Simulation summary

Calculations on Rb2Zn5As4 in Cmcm, No. 63 with r2SCAN yield a bulk elastic modulus of 51 GPa.

With r2SCAN, we obtain for TaMnIr2 in I4/mmm, No. 139 a magnetic moment of 0.00 μ_B/atom.

Calculations on Na2CdCl4 in Pbam, No. 55 with r2SCAN yield a calculated bandgap energy of 4.39 eV.

With r2SCAN, we obtain for a neutral S vacancy (V_S) in K2PdS2 in Immm, No. 71 (sulfur chemical potential at its upper limit) a defect formation enthalpy ΔHf of 2.73 eV.

Calculations on a neutral Cu vacancy (V_Cu) in CuCd2AlTe4 in I-42m, No. 121 (copper chemical potential at its upper limit) with r²SCAN+rVV10 yield a defect formation enthalpy ΔHf of 0.40 eV.

With r2SCAN, we obtain for NaBa2InO4 in P4/mmm, No. 123 a bulk elastic modulus of 69 GPa.

Calculations on a neutral Sm vacancy in Na3SmCl6 in R3 (Sm-rich) with r²SCAN+rVV10 yield a defect formation enthalpy ΔHf of 12.49 eV.

With r²SCANh, we obtain for Cd2Ge2Sb3P in C2, No. 5 a calculated bandgap energy of 0.50 eV.

With the study of a defect in HSE06 (with r²SCAN+rVV10's lattice and size correction), we obtain for a Po substitutional on P (Po_P) in P4O3S6 in P21/m, No. 11 an EC − ED (HSE06) of 2.45 eV, a defect acceptor ionization energy EA − EV calculated with HSE06 of 2.65 eV and a deepest defect transition level measured from the nearer of the VBM and CBM (HSE06) of 1.74 eV.

Calculations on BiCoO(AsO4) in P-1 with r²SCANh yield a max. atomic moment of 2.59 Bohr magnetons, a magnetization of 0.00 T and an energy of the lowest non-ferromagnetic order relative to the ferromagnetic state of -4 meV per magnetic atom.

Calculations on Ni4GeSi3 in P21/m, No. 11 with r2SCAN yield a bulk elastic modulus of 172 GPa.

With r2SCAN, we obtain for Ba2NiOsO6 in P-3m1, No. 164 an enthalpy of formation of -2.07 eV per atom.

With r2SCAN, we obtain for CuAl31O48 in R3, No. 146 a shear modulus of 162 GPa and a modulus of elasticity in tension of 402 GPa.

Calculations on Ho3FeB7 in Cmcm with r2SCAN yield an elongation of the crystal's equilibrium form of 1.01, an equilibrium crystal shape (ECS) flatness of 1.083, a largest {hkl} Wulff area fraction of 38 %, a ⟨γ⟩_Wulff of 2.14 J m⁻², a formation energy ΔEf for a 5 nm crystallite of -0.461 eV per atom and a particle sphericity from the Wulff construction of 0.94.

With GW (G0W0 from r²SCAN), we obtain for Be2GeSiP4 in I-4, No. 82 (start: r²SCAN) a calculated bandgap energy of 1.82 eV.

Calculations on C15b ZrCu5 with r²SCAN+rVV10 yield an enthalpy of formation of -0.14 eV per atom.

With r2SCAN, we obtain for the (111) surface plane of TlGa31O48 in P1, No. 1 a γ_surf of 1.36 J m⁻².

Calculations on LaGa6 in P4/nbm, No. 125 with r²SCAN+rVV10 yield a magnetic moment of 0.00 μ_B/atom.

With r²SCAN+U, we obtain for Mn2FeReO6 in P21/c a shear modulus of 61 GPa and a modulus of elasticity in tension of 162 GPa.

Calculations on CuTl2As in R3m, No. 160 with r2SCAN yield a mass density of 8.63 g/cm3, an energy relative to the most stable decomposition products of -22 meV per atom, a cohesion energy of 2.78 eV per atom and a density of states at the Fermi energy of 0.21 per eV per atom.

With r²SCAN+D4, we obtain for the (0001) surface plane of CdI2-type HfS2 an ionization energy of 6.69 eV.

Calculations on Ca16Cr15VO48 in P-1, No. 2 with r²SCAN+U yield an enthalpy of formation of -2.67 eV per atom.

Calculations on TiV2O4 in Fd-3m with r²SCAN+rVV10 yield a max. atomic moment of 2.00 Bohr magnetons, a magnetization of 0.00 T and an energy of the lowest non-ferromagnetic order relative to the ferromagnetic state of -275 meV per magnetic atom.

Calculations on the (001) surface of MgTi4N5 in I4/m with r2SCAN yield a non-dissociative H2 adsorption energy with the r2SCAN functional of -0.07 eV.